Simulation summary

According to GGA-PBEsol, Sr₂HfSnO₆ [C2/m] (under 4 GPa pressure) has a unit-cell edge length a of 9.839 Å, a unit-cell parameter b of 5.688 Å, a c of 5.731 Å, a D_calc of 7.235 g/cc, an average nearest-neighbor distance of 2.132 Å and a minimum first-shell distance around O of 2.045 Å.
According to r²SCAN, Na₂V₃S₆Te [P6̄2m] has a unit-cell edge length a of 5.598 Å, a c of 8.335 Å, a D_calc of 3.808 g/cc, an average nearest-neighbor distance of 2.447 Å, a minimum first-shell distance around Te of 2.765 Å and a largest Te–ligand distance in the first coordination shell of 2.765 Å.
At the GGA-PBE level, alpha-BiFeO₃ shows a unit-cell edge length a of 5.619 Å, a c of 14.01 Å, a D_calc of 8.135 g/cc, an average nearest-neighbor distance of 2.026 Å, a minimum first-shell distance around Fe of 1.955 Å and a largest Fe–ligand distance in the first coordination shell of 2.167 Å. In experiments on BiFeO3 (R3c), a = 5.571, c = 13.872 Å (R3c, ceramic, 298 K, XRD Rietveld refinement) and the density is 8.331 g/cm³ (perovskite, from unit-cell volume).
According to r²SCAN, cubic BaSnO₃ [Pm3̄m] (ε_biax = -1.5% in the (111) plane) has a unit-cell edge length a of 4.107 Å, a D_calc of 7.288 g/cc, an average nearest-neighbor distance of 2.219 Å, a minimum first-shell distance around Sn of 2.054 Å, a largest Sn–ligand distance in the first coordination shell of 2.054 Å and a lattice strain Δd/d_0 of the (111) planes of 0.952 %. As measured, unstrained BaSnO3 (Pm-3m) has a density of 7.238 g/cm³. As measured, unstrained BaSnO3 (cubic perovskite, Pm-3m) has a = 4.115 Å.
According to GGA-PBEsol, EuScMn₄P₄ [P2/m] (+0.8% uniaxial strain parallel to [010]) has a unit-cell edge length a of 6.378 Å, a unit-cell parameter b of 3.766 Å, a c of 6.421 Å, a D_calc of 5.820 g/cc, an average nearest-neighbor distance of 2.334 Å and a minimum first-shell distance around P of 2.219 Å.
At the rev-vdW-DF2 level, MoSeTe [P6̄m2] shows a unit-cell edge length a of 3.416 Å, a c of 13.55 Å, a D_calc of 7.336 g/cc and an average nearest-neighbor distance of 2.639 Å.
At the PBE+U level, NdFe₃Co₄O₁₂ [P1] shows a unit-cell edge length a of 6.437 Å, a unit-cell parameter b of 6.497 Å and a c of 6.544 Å.
According to GGA-PBEsol, InGa6Sb7 [Imm2] has a unit-cell edge length a of 4.367 Å, a unit-cell parameter b of 30.56 Å, a c of 6.163 Å, a D_calc of 5.595 g/cc, an average nearest-neighbor distance of 2.657 Å and a minimum first-shell distance around Sb of 2.643 Å.